Within r2SCAN, substitutional Cu on Ru sites at the Σ3 (111)[1$\bar{1}$0] STGB in CsCl-structured RuAl (areal solute density 6.49 atoms/nm²) (remark: the solute's site lies off the boundary plane) is found to have a d$_{min}$(Cu-Ru) of 2.42 Å, a d$_{min}$(Cu-Al) of 2.46 Å, a net Bader charge of the Cu solute atom of -0.92 e and a change in grain boundary normal expansion with respect to the clean boundary of -0.06 Å.

the hcp Ru (10$\bar{1}$2)[1$\bar{2}$10] symmetrical tilt grain boundary containing Cu (Ru-site substitution, solute areal density 5.84 nm⁻²) was studied in r2SCAN, where its d$_{min}$(Cu-Ru) equals 2.50 Å, its closest Cu-Cu approach equals 2.70 Å, its net Bader charge of the Cu solute atom equals 0.03 e and its change in grain boundary normal expansion with respect to the clean boundary equals -0.19 Å.